First-principles data

Crystal & Symmetry & Theory & Remark & ΔE_f [eV per atom] & experiment \\
\hline
tiemannite (mercury(II) selenide) & - & BEEF-vdW & - & -0.1 & formation enthalpy -59.5 kJ/mol (298 K) \\
Ba₃ThSe₇ & Imm2 & r2SCAN & - & -1.9 & - \\
orthorhombic diarsenic pentoxide & - & r²SCAN+rVV10 & - & -1.3 & formation enthalpy -924.9 kJ/mol \\
dilead trioxide & P2₁/c & r2SCAN & - & -1.1 & formation enthalpy -491.7 kJ/mol, or -1.019 eV/atom (298 K) \\
L12-ordered Mn₃Ir & - & r2SCAN & - & -0.4 & - \\
CsCl-type PdAl & - & PBE & - & -0.9 & PdAl (phase not stated): formation enthalpy -180 kJ/mol, or -0.95 eV/atom \\
Zn₂MoO₄(TeO₃) & P2₁ & r²SCAN+D4 & - & -1.7 & - \\
Ba₄Ru₃O₁₀ & Cmce & vdW-DF-cx & - & -2.1 & - \\
chromium dichloride & Pnnm & PET-OMATPES (a learned potential that was trained on r²SCAN), at its own relaxed structure and not DFT's & - & -1.5 & formation enthalpy -395.4 kJ/mol (orthorhombic, 298 K) \\
m-gallium monotelluride & - & revPBE & it relaxed far from the starting structure & -0.4 & formation enthalpy -78.8 kJ/mol (298 K, calorimetry) \\
2-manganese tetraphosphide & - & rVV10 & - & -0.3 & - \\
permingeatite (Cu₃SbSe₄) & - & AM05 & - & -0.2 & formation enthalpy -178.6 kJ/mol, or -0.2314 eV/atom (298 K, EMF) \\